Simulation summary

hexagonal La$_{2}$O$_{3}$ (space group P$\bar{3}$m1), Si$_\text{La}$-Zr$_\text{La}$, charge +1, spin 1/2, about Cs symmetry, nucleus: La with 7 O at 2.40 to 2.66 Å, 4.01 Å from the atom with the most spin, mean of 2 alike; r²SCAN on HSE06 geometries (remark: hardly checked against measurements for such a metal; this charge is never the stable one; the isotropic part lacks core polarization); ¹³⁹La isotropic hyperfine coupling constant 20.5 MHz; b(¹³⁹La) (A∥ = a$_{iso}$ + 2b) 0.87 MHz